Calculated properties

W3GeSi5 (Cm, no. 8) by DFT-PBE (remark: doubtful) => density of states within about 0.2 eV of the Fermi energy 0.099 states/eV per atom
IrNi2Au(110) surface (Pmmm, no. 47), 6.5 Å slab by DFT-PBE => density of states within about 0.2 eV of the Fermi energy 1.509 states/eV per atom, spin polarisation of the electronic states near the Fermi level -32.56 %, highest spin magnetic moment among all atomic sites 0.825 Bohr magnetons
Ni2B (I4/mcm) by DFT (r2SCAN) => density of states within about 0.2 eV of the Fermi energy 0.581 states/eV per atom
In, (10-11) film, about 12 Å thick, with Sn for the outermost In by r²SCAN+rVV10 => density of states within about 0.2 eV of the Fermi energy 0.427 states/eV per atom
fluorite-type cobalt disilicide(110) surface, 3.8 Å slab by DFT-PBE => density of states within about 0.2 eV of the Fermi energy 0.641 states/eV per atom
AgRu (P-6m2, no. 187) by RPBE => density of states within about 0.2 eV of the Fermi energy 1.383 states/eV per atom, average v_F 3.459 10⁵ m/s
NiAs-type SnCu (P63/mmc), (10-10) surface, 3.5 Å film by DFT (r2SCAN) => density of states within about 0.2 eV of the Fermi energy 0.490 states/eV per atom
Hf3C2N(100) surface (C2/m, no. 12), 6.8 Å slab by DFT-PBEsol => density of states within about 0.2 eV of the Fermi energy 0.196 states/eV per atom
Ni3Zn2Ga(110) surface (P4/mmm, no. 123), 7.9 Å slab by DFT (LDA) (remark: doubtful) => density of states within about 0.2 eV of the Fermi energy 0.639 states/eV per atom
CoCuGaAs(010) surface (Pmn2_1, no. 31), 17.3 Å slab by DFT-PBE => density of states within about 0.2 eV of the Fermi energy 0.540 states/eV per atom
Hf3ZrTi2N6 (C2/m), (100) surface, 9.4 Å film by DFT-PBEsol => density of states within about 0.2 eV of the Fermi energy 0.387 states/eV per atom
corundum-type Ti2O3 (R-3c), (0001) surface, 9.3 Å film by WC => density of states within about 0.2 eV of the Fermi energy 1.014 states/eV per atom